{"compound": "uncovered (110) face of tantalum", "system": "surface Ta atom (bonded to 10 Ta, and to 2 O of the adsorbate; level with the adsorbate-free surface's top heavy atom) beside intact adsorbed hexafluoroacetylacetone (enol), adsorbed at an areal density of 0.81/nm²", "method": "r2SCAN+rVV10", "d_min(Ta–Ta) [Å]": 2.74, "max. Ta-Ta bond distance [Å]": 3.58, "length of the shortest tantalum–oxygen bond to the adsorbate [Å]": 2.13, "longest Ta–O bond length to the adsorbate [Å]": 2.30}